DFT results

Mo vacancy at the Si-terminated MoSi2(112) surface (C11b structure), surface atoms repositioned to the most stable arrangement identified in the cell of the ideal termination by RPBE (remark: the same calculation in r2SCAN missed its lab check on pure metals' adatoms; its lowest form is Si vacancy plus Mo vacancy plus Si adatom; a lower path may exist; a lower form of the defect may exist; may depend on the cell's size; may not be converged with the cell's size; this form of the face wouldn't be stable in equilibrium) => Em (∥ [11-1]) 4.13 eV, Q∥ (E_f + Em) for diffusion parallel to [11-1], stoichiometric crystal at 300 °C 5.36 eV, migration energy barrier Em along [11-1] with respect to the path's lowest metastable configuration 3.70 eV
GB diffusion of F in the Σ5 (210)[001] symmetric tilt GB of fcc Ir by GGA-PBEsol (remark: the same calculation in r2SCAN missed its lab check) => ΔE_sub of F relative to the most stable F state there 0.00 eV, energy of the F_Ir–v_Ir pair above the most favourable F configuration there 0.70 eV, interstitial F energy relative to the most stable F site there 0.26 eV
solid LaF3 [P-3c1], etch reaction LaF3(s) + 2 Hacnac(g) → LaF(acnac)2(g) + 2 HF(g) (acnac = 4-iminopent-2-en-2-olate) by HSE06-D3(BJ)//r2SCAN+rVV10 (remark: only r2SCAN+rVV10 has a lab check's verdict) => overall energy of reaction per atom etched 4.44 eV
monoclinic hafnium oxide, pair made of Si at the Hf position and Sc at the Hf position, charge 0, spin 1/2, about C1 symmetry, nucleus: Hf with 7 O at 2.02 to 2.33 Å, 3.54 Å from the atom with the most spin by PBEsol on HSE06 geometries (remark: a lower, rearranged state exists) => ∫(ρ↑ − ρ↓) dV over the atom's Voronoi cell 0.001 electrons
bare CoO(100), reaction Co* + 2 HCl(g) + 2 NH3(g) → Co vacancy holding 2 H + CoCl2(NH3)2(g) at a top Co atom (originally bonded to 5 O), 1.42 nm² cell by rev-vdW-DF2//r2SCAN+rVV10 (remark: not checked against measurements; a structure isn't fully relaxed; another spin state is close in energy; its electronic state is in doubt) => overall energy of reaction per atom etched -2.59 eV
reaction 7/2 [Al(N(CH3)2)3]2(g) + ZrI4(g) → ZrAl3(s) + 4 Al(N(CH3)2)2I(g) + 13 CH3NCH2(g) + 13/2 H2(g) by RPBE//rev-vdW-DF2 (remark: this method missed its lab check, putting depositions too far uphill) => ΔEel for the reaction 17.27 eV, ΔG at 200 °C with each gas at 1 bar 0.08 eV, ΔG at 300 °C with each gas at 1 bar -2.98 eV, ΔG at 400 °C with each gas at 1 bar -6.04 eV
single Ti adatom at a triangular-microfacet step edge (B step) on the (0001) face of Ru by transition-state theory on RPBE with PBEsol's prefactor (remark: the same calculation in r2SCAN+rVV10 missed its lab check on barriers) => periphery-diffusion hopping rate per path along the foot of the step at 25 °C 9.4e+08 s⁻¹, periphery-diffusion hopping rate per path along the foot of the step at 100 °C 4.5e+09 s⁻¹, periphery-diffusion hopping rate per path along the foot of the step at 250 °C 2.7e+10 s⁻¹, periphery-diffusion hopping rate per path along the foot of the step at 400 °C 7.4e+10 s⁻¹
bare Ta(110), surface Ta atom (bonded to 10 Ta, and to Si of the adsorbate; level with the adsorbate-free surface's top heavy atom) beside reacted SiF4 (split into F3Si (on Ta) and F (on Ta)), coverage 0.81 per nm² by r2SCAN on r2SCAN+rVV10 geometries (remark: other products may be lower) => ground-state Bader charge of Ta 0.05 e, final-state partial charge on Ta from Bader analysis, including the charge of the core hole -0.74 e
uncovered (111) face of copper, C atom (bonded to 2 H, N and C) of intact adsorbed AlH3(NEtMe2), adsorbate coverage of 1.14 per nm² by r2SCAN ΔSCF on r2SCAN+rVV10 geometries (remark: not checked against measurements; at best metastable, as a reacted form is lower; the hole is probably overscreened in this small cell) => core-level C 1s binding-energy shift (relative to C bonded to 2 H, N and C in gaseous AlH3(NEtMe2), after adding the adsorbate-free surface's work function) -0.93 eV, final-state (screening) part of the C 1s shift (relative to C bonded to 2 H, N and C in gaseous AlH3(NEtMe2), after adding the adsorbate-free surface's work function) -2.01 eV
hydroxylated ZrO2(-111) (monoclinic) with 2.3 terminal OH, 2.3 bridging OH and 2.3 H2O per square nanometre, reaction O-H* + Sn(NMe2)4 → O-Sn(NMe2)3* + HNMe2 (first ligand exchange), 1.33 nm² surface cell by ωB97M-V//r2SCAN+rVV10 (remark: not checked against measurements) => binding energy before reaction (negative if bound) -1.23 eV, reaction energy from separated reactants to separated products -0.22 eV, reaction energy for the lowest-energy site found, between separated reactants and separated products -1.56 eV, ΔE_rxn from the separated reactants to the adsorbed products, prior to desorption -1.27 eV, desorption energy of the gaseous product 1.05 eV
SiO2 on fully strained Si0.5Ge0.5(001) (a∥ = a_Si), Si dangling bond (backed by two Si and one Ge, a model of the Pb1 centre) with added H near the interface, within Si0.5Ge0.5, 1.0 Å from interface no. 1 by r²SCAN (remark: one site in one model; this method missed its lab check) => Si–H separation at charge state 0 1.474 Å, harmonic wavenumber of the Si-H stretching vibration for charge state 0 2289 cm^-1, anharmonic Si–H stretching frequency, charge state 0 2229 cm^-1, harmonic ω(Si-D) at charge state 0 1647 cm^-1, anharmonic Si-deuterium stretching vibrational frequency in the 0 charge state 1616 cm^-1
o-Hf0.5Zr0.5O2 (Pca2_1) anion-doped with S on 6.25% of the anion sublattice, σ = 0, one Hf16Zr16O60S4 SQS supercell, coherent polarization reversal with polar/spacer layer exchange by r2SCAN+rVV10 (remark: not checked against measurements) => switching barrier Eb 139.7 meV per formula unit, E_reversed − E_initial (dopants fixed in place) 85.9 meV per formula unit, c-axis spontaneous polarization, half the polarization change on switching 60.1 μC/cm²